Computed values

A Ga atom (bonded to 4 O; 3.44 Å from the defect) at an O vacancy holding one H (charge -1; as H on metal; the missing O was bonded to 2 In and 1 Ga; nearest metals In at 1.6 Å, Ga at 1.8 Å, In at 2.5 Å, Ga at 3.1 Å and Ga at 3.3 Å) in In-Ga-O in the amorphous phase (In:Ga at. ratio 1:2) was studied in HSE06 on r²SCAN geometries (remark: such values missed their lab check; a learned potential made the glass; metals trap two of the electrons, and in HSE06 such forms are almost never as stable as charge +1), where its gallium-71 quadrupolar coupling C_Q equals 17.7 MHz.
Within r²SCAN with semicore states, a Ga atom (bonded to 4 O at 1.84 to 1.87 Å) (the higher in coupling of 2 such) in Ga-Zn-O in the amorphous phase (Ga:Zn at. ratio 1:1) (pristine, quenched model 7) (remark: such values missed their lab check; a learned potential made the glass) is found to have a gallium-71 quadrupolar coupling C_Q of 17.7 MHz.
A Ga atom (bonded to 5 O; 3.27 Å from the defect) at interstitial H (charge -1; as H on metal; nearest metals Ga at 1.6 Å, In at 2.3 Å, Ga at 3.0 Å, In at 3.1 Å and Ga at 3.2 Å) in amorphous In-Ga oxide (In:Ga = 1:5) was studied in LAK on r²SCAN geometries (remark: such values missed their lab check; a learned potential made the glass; usually not the lowest form at this charge; the sign means little, as η is near 1), where its gallium-71 quadrupolar coupling C_Q equals 10.3 MHz.
A Ga atom (bonded to 4 O; 2.74 Å from the defect) at an O vacancy (charge +2; the missing O was bonded to 2 Ga; nearest metals Ga at 1.6 Å, Ga at 2.7 Å, Zn at 2.8 Å, Ga at 3.1 Å and In at 3.5 Å) in amorphous 1:3:2 indium-gallium-zinc oxide was studied in HSE06 on r²SCAN geometries (remark: such values missed their lab check; a learned potential made the glass; includes a lasting rearrangement of the glass), where its gallium-71 quadrupolar coupling C_Q equals -8.2 MHz.
Within HSE06 on r²SCAN geometries, a Ga atom (bonded to 4 O; 1.75 Å from the defect) at an O vacancy (charge +2; the missing O was bonded to 3 Ga; nearest metals Ga at 1.8 Å, Ga at 2.1 Å, Ga at 2.4 Å, Ga at 2.8 Å and Ga at 3.3 Å) in amorphous form of Ga2O3 (remark: such values missed their lab check; a learned potential made the glass; the structure isn't a minimum in HSE06; includes a lasting rearrangement of the glass) is found to have a gallium-71 quadrupolar coupling C_Q of 20.9 MHz.
Within DFT-r2SCAN, a Ga atom (neighbours O at 1.85, 1.87 and 1.92 Å; H at 1.60 Å; nearest metal Ga at 2.80 Å; 1.6 Å from the defect) at an O vacancy holding one H (charge -1; as H on metal; the missing O was bonded to 3 Ga; nearest metals Ga at 1.5 Å, Ga at 1.5 Å, Ga at 1.8 Å, Ga at 3.3 Å and Ga at 3.5 Å) in amorphous Ga-Zn oxide (Ga:Zn = 5:1) (remark: such values missed their lab check; a learned potential made the glass; metals trap two of the electrons) is found to have a gallium-71 quadrupolar coupling C_Q of -25.2 MHz and an EFG tensor asymmetry of 0.52.
Within HSE06 on r²SCAN geometries, a Ga atom (bonded to 4 O; 2.74 Å from the defect) at an O vacancy (charge +2; the missing O was bonded to 4 In; nearest metals In at 2.2 Å, In at 2.4 Å, In at 2.6 Å, Ga at 2.7 Å and In at 2.8 Å) in amorphous 2:3:1 indium-gallium-zinc oxide (remark: such values missed their lab check; a learned potential made the glass) is found to have a gallium-71 quadrupolar coupling C_Q of 19.5 MHz.
A Ga atom (neighbours O at 1.84, 1.87, 1.87 and 1.92 Å; nearest metal In at 3.17 Å; 2.46 Å from the defect) at interstitial H (charge +1; as a hydroxyl; nearest metals Zn at 2.4 Å, Ga at 2.5 Å, Zn at 2.5 Å, In at 2.9 Å and In at 3.1 Å) in amorphous 3:2:1 indium-gallium-zinc oxide was studied in DFT-r2SCAN (remark: such values missed their lab check; a learned potential made the glass), where its gallium-71 quadrupolar coupling C_Q equals 14.8 MHz and its EFG tensor asymmetry equals 0.48.
A Ga atom (bonded to 4 O; 2.63 Å from the defect) at interstitial H (charge +1; as a hydroxyl; nearest metals Ga at 2.6 Å, In at 2.7 Å, In at 2.8 Å, In at 2.9 Å and Zn at 3.3 Å) in amorphous 5:1:6 indium-gallium-zinc oxide was studied in LAK on r²SCAN geometries (remark: such values missed their lab check; a learned potential made the glass), where its gallium-71 quadrupolar coupling C_Q equals 15.7 MHz.
Within LAK on r²SCAN geometries, a Ga atom (bonded to 4 O; 3.86 Å from the defect) at an O vacancy with one H 3.7 Å away (charge -1; as H on metal; the missing O was bonded to 1 In, 1 Ga and 2 Zn; the metals nearest to the vacant site are Ga at 1.2 Å, Ga at 1.7 Å, Ga at 2.8 Å, Zn at 3.0 Å and In at 3.3 Å) in amorphous InGaZnO4 generated with a cooling rate of 3 K/ps (remark: such values missed their lab check; a learned potential made the glass; it may ionize in a larger cell; metals trap two of the electrons, and in HSE06 such forms are almost never as stable as charge +1; the sign means little, as η is near 1) is found to have a gallium-71 quadrupolar coupling C_Q of -10.8 MHz.
A Ga atom (bonded to 4 O at 1.83 to 1.92 Å) in amorphous Ga-Zn oxide (Ga:Zn = 2:1) (defect-free, quenched sample 5) was studied in r²SCAN with semicore states (remark: such values missed their lab check; a learned potential made the glass), where its gallium-71 quadrupolar coupling C_Q equals -26.1 MHz.
Within DFT-r2SCAN, a Ga atom (bonded to 6 O; 3.85 Å from the defect) at an O vacancy holding two H (charge 0; as two H on metals; the missing O was bonded to 1 In, 1 Ga and 1 Zn; nearest metals Ga at 1.7 Å, Zn at 2.1 Å, In at 2.3 Å, Ga at 3.3 Å and Ga at 3.7 Å) in amorphous 1:4:1 indium-gallium-zinc oxide (remark: such values missed their lab check; a learned potential made the glass) is found to have a gallium-71 quadrupolar coupling C_Q of -26.2 MHz and an EFG tensor asymmetry of 0.12.